When AgLaPt (P4/nmm, tetragonal) is calculated with r2SCAN, the volume is 22.7 Å³/atom.